Calculated properties

| Formula | Symmetry | System | Method | Remark | Result |
|---|---|---|---|---|---|
| adsorbate-free Mo (110) facet | - | O atom (in C14H20HfO; bonded to C and Hf) of reacted Hf(MeCp)2Me(OMe) (rearranged), at a coverage of 0.65/nm² | r²SCAN+rVV10 | other products may be lower | O-C bond distance 1.39 Å; O-Hf bond distance 1.92 Å; z coordinate relative to the highest non-hydrogen atom of the slab without adsorbate 3.9 Å |
| chlorinated monoclinic HfO2(-111) bearing Cl at 2.3 terminal and 6.9 bridging sites per nm² | - | O atom (bonded to C, and to Hf of the surface) of intact adsorbed HCOOH, at a coverage of 0.76/nm² | r²SCAN+rVV10 | - | O-C bond distance 1.22 Å; bond length between adsorbate O and surface Hf 2.32 Å; z coordinate relative to the highest non-hydrogen atom of the slab without adsorbate 0.4 Å |
| 4H-silicon carbide | P63mc, #186 | O_i–Al_Si center, 4H host, defect with charge 0 and Cs point-group symmetry | RPBE at r²SCAN's lattice | - | length of the defect's O-C bond 1.381 Å |
| hydroxylated alpha-phase Al2O3 (0001) with 15.3 × 10¹⁴ bridging OH groups per cm² | - | O atom (in a molecule with no bond to the surface; bonded to C; one of 3 alike) of intact adsorbed tricarbonyl(2,3-dimethylbutadiene)ruthenium, at a coverage of 0.73/nm² | r²SCAN+rVV10 | - | O-C bond distance 1.15 Å; z coordinate relative to the highest non-hydrogen atom of the slab without adsorbate 6.6 Å |
| adsorbate-free Pt (111) facet | - | O atom (in C4O4W; bonded to C; one of 4 alike) of the adsorbed product of the step W(CO)5* → W(CO)4* + CO* (earlier: W(CO)6 dissociates at its bond to CO), at a coverage of 0.94/nm² | r²SCAN+rVV10 | the program warned about the relaxation's electronic state; the product may have lower forms | O-C bond distance 1.15 Å; z coordinate relative to the highest non-hydrogen atom of the slab without adsorbate 3.0 Å |
| adsorbate-free Co (0001) facet | - | O atom (bonded to C, and to Co of the surface; one of 2 alike) of intact adsorbed tricarbonyl(1,3-cyclohexadiene)ruthenium, at a coverage of 1.19/nm² | r²SCAN+rVV10 | - | O-C bond distance 1.22 Å; bond length between adsorbate O and surface Co 2.19 Å; z coordinate relative to the highest non-hydrogen atom of the slab without adsorbate 2.2 Å |
| bare MgO(100) | - | O atom (bonded to C, and to Mg of the surface; one of 2 alike) of intact adsorbed Mo(CO)6, coverage 0.71 per nm² | r²SCAN+rVV10 | a bond of the surface opens | O-C bond distance 1.16 Å; bond length between adsorbate O and surface Mg 2.35 Å; z coordinate relative to the highest non-hydrogen atom of the slab without adsorbate 2.3 Å |
| adsorbate-free Cu (111) facet | - | O atom (bonded to C and Si, and to Cu of the surface; one of 2 alike) of intact adsorbed SiMe2(OMe)2, at a coverage of 1.14/nm² | r²SCAN+rVV10 | - | O-C bond distance 1.43 Å; O-Si bond distance 1.66 Å; bond length between adsorbate O and surface Cu 2.32 Å; z coordinate relative to the highest non-hydrogen atom of the slab without adsorbate 2.4 Å |
| β-Si3N4(0001) with 6.0 NH2 and 6.0 NH per nm² | - | O atom (in a molecule with no bond to the surface; bonded to C and Si; one of 3 alike) of intact adsorbed Si(nPr)(OMe)3, coverage 0.67 per nm² | r²SCAN+rVV10 | - | O-C bond distance 1.42 Å; O-Si bond distance 1.64 Å; z coordinate relative to the highest non-hydrogen atom of the slab without adsorbate 4.8 Å |
| hydroxylated wurtzite ZnO(0001), with 5.6 bridging OH per nm² | - | O atom (in C2H5OZn; bonded to C and Zn) of the adsorbed product of the step O-ZnEt* + N2O → O-Zn(OEt)* + N2 (earlier: ZnEt2 binds at O-H and loses Et as C2H6), coverage 0.92 per nm² | r²SCAN+rVV10 | the slab has an unscreened polarization field; the product may have lower forms | O-C bond distance 1.40 Å; O-Zn bond distance 1.82 Å; z coordinate relative to the highest non-hydrogen atom of the slab without adsorbate 2.6 Å |
| bare TiO2 anatase (101) surface | - | O atom (bonded to C, and to Ti of the surface; accepting an H bond from O) of intact adsorbed acetylacetone (enol), at a coverage of 0.86/nm² | r²SCAN+rVV10 | - | O-C bond distance 1.27 Å; bond length between adsorbate O and surface Ti 2.19 Å; length of the hydrogen bond accepted from oxygen, measured between H and the acceptor 1.60 Å; z coordinate relative to the highest non-hydrogen atom of the slab without adsorbate 1.3 Å |
| cubic diamond (carbon) | - | O_C–B_C center, q = -2, point group C1 | RPBE at r²SCAN's lattice | - | length of the defect's O-C bond 1.357 Å; length of the defect's B-O bond 1.455 Å |